Computed values

crystal, symmetry, system, theory, remark, E_vac − E_CBM [eV], observed
anatase TiO2, I41/amd, "(110) surface, 4.0 Å film", GGA-PBE, -, 4.20, "TiO2 (anatase, I41/amd): electron affinity 3.9 eV"
PbTiCl6, "R3, rhombohedral", "free-standing 2D crystal, 2 layers", DFT-LDA, "doubtful: the cells may differ in a second way, such as a distortion that only some of them made, so their differences needn't come from the stated change", 5.85, -
cubic RbBH4(001), "F-43m, cubic", 7.0 Å film, r²SCAN, -, 0.52, -
zinc-blende GaP, F-43m, "(110) surface, 7.7 Å film", revPBE, -, 3.94, "electron affinity 3.45 eV (single crystal, (110) face, cleaved surface, approximate preliminary value, photoemission)"